First-principles data

MoWF10 (P-1) / r2SCAN (remark: doubtful: it includes the strain energy of another functional's geometry) / MoF₅–WF₅ mixing energy (C2/c endmembers as reference) -38.54 meV/atom